compound; case; functional; remark; result
MoO3(C2H3O2)2(H2O)²⁻ (aq); "octahedral, singlet, ligand bound by 2 carboxyl O; ligand, in any protonation state: acetate"; B3LYP-D4/C-PCM with 12 explicit outer waters; -; "d_av(Mo–O_carboxyl) 2.217 angstrom; mean distance from molybdenum to its oxo oxygen atoms 1.747 angstrom; mean bond length ⟨Mo–O_w⟩ 2.281 angstrom; number of H-bonds donated to outer-shell waters 0.00; n_HB accepted from outer-shell waters 10"
aqueous-phase [MoO2(C2O4)(OH)(H2O)]−; "octahedral, singlet, ligand bound by 2 carboxyl O; ligand, in any protonation state: oxalate"; B3LYP-D4/C-PCM with 12 explicit outer waters; -; "d_av(Mo–O_carboxyl) 2.108 angstrom; mean distance from molybdenum to its oxo oxygen atoms 1.716 angstrom; average Mo–OH bond length 1.892 angstrom; mean bond length ⟨Mo–O_w⟩ 2.363 angstrom; number of H-bonds donated to outer-shell waters 3; n_HB accepted from outer-shell waters 7"
aqueous [MoO2(C2HO4)2(H2O)2]; "octahedral, singlet, ligand bound by 2 carboxyl O, protonated at carboxyl O ×2; ligand, in any protonation state: oxalate"; B3LYP-D4/C-PCM with 12 explicit outer waters; a species often fell apart among outer waters; "d_av(Mo–O_carboxyl) 1.996 angstrom; mean distance from molybdenum to its oxo oxygen atoms 1.695 angstrom; mean bond length ⟨Mo–O_w⟩ 2.262 angstrom; number of H-bonds donated to outer-shell waters 5; n_HB accepted from outer-shell waters 5"